According to r2SCAN meta-GGA, CsNb(PO4)2 [C2/m] has a crystal density of 3.40 g/cm^3, an energy relative to competing phases of -23 meV/atom and a cohesive energy (E$_{coh}$) of 5.67 eV per atom.